PBEsol on HSE06 geometries run on amorphous SiO2/amorphous InGaZnO4 heterostructure, O vacancy with added N (charge +1; 0.3 Å into the amorphous InGaZnO4 from the interface; nearest its centre are N at 0.0 Å, O at 1.5 Å and Si at 1.8 Å) in a stack (remark: atoms' shifts narrowly missed their lab check; one small model of the interface; includes a wider rearrangement of the stack) finished: initial-state ΔBE(O 1s) due to the defect (single atom, lower ΔBE of 2 site types 3.4 Å from defect center) = -0.01 eV, defect-induced initial-state O 1s binding-energy shift for one atom 3.4 Å from the defect center (higher-valued of 2 site types at that distance) = 0.31 eV, initial-state shift in the 2p binding energy of one silicon atom caused by the defect centered 3.5 Å away = 0.30 eV